Computed values

Ti2CuAl2 [Fmm2]
functional: r²SCAN
D(E) averaged from about 0.4 eV below to about 0.4 eV above E_F: 0.638 states/eV per atom

Pt6AuIn [P4/mmm], substitutional Ag on the Pt site (Ag_Pt) (next to 4 Au and 8 Pt), 1 in 24
functional: r²SCAN
D(E) averaged from about 0.4 eV below to about 0.4 eV above E_F: 0.803 states/eV per atom

RhPt2ZnO6 [Cmmm], Cu substituting for Pt, 1 in 6
functional: PBEsol
D(E) averaged from about 0.4 eV below to about 0.4 eV above E_F: 0.374 states/eV per atom
spin polarisation near the Fermi level: -8.06 %

Heusler HfCo2Al, neutral vacancy on the Co sublattice (V_Co), 32-atom cell
functional: PBEsol
D(E) averaged from about 0.4 eV below to about 0.4 eV above E_F: 0.537 states/eV per atom
spin polarisation near the Fermi level: 22.31 %
total magnetic moment per cell: 4.819 μ_B
maximum atom-resolved spin moment: 0.587 μ_B

TaSi2 [P3212], La substituting for Ta, 1 in 9
functional: PBEsol
D(E) averaged from about 0.4 eV below to about 0.4 eV above E_F: 0.296 states/eV per atom

Ta2W3C5 [P-6m2]
functional: HSE06
D(E) averaged from about 0.4 eV below to about 0.4 eV above E_F: 0.324 states/eV per atom

Co6Ni7Cu [P3m1], substitutional Ag on the Ni site (Ag_Ni) (site 6 of 7), 4.76% Ag
functional: PBEsol
D(E) averaged from about 0.4 eV below to about 0.4 eV above E_F: 1.129 states/eV per atom
spin polarisation near the Fermi level: -62.70 %
total magnetic moment per cell: 41.33 μ_B
maximum atom-resolved spin moment: 1.732 μ_B

TiMo5Ge2 [P-4m2]
functional: EV93
D(E) averaged from about 0.4 eV below to about 0.4 eV above E_F: 0.469 states/eV per atom